## single H2O molecule on free-standing graphene with a 6-atom ring vacancy, in its physisorption well
RPBE-D3(0) on r2SCAN+rVV10 geometries results
remark: the molecule can also react with the sheet
size of the largest atomic moment that opposes the main one (in its PAW sphere): 0.52 μB
size of the largest atomic moment (in its PAW sphere): 0.52 μB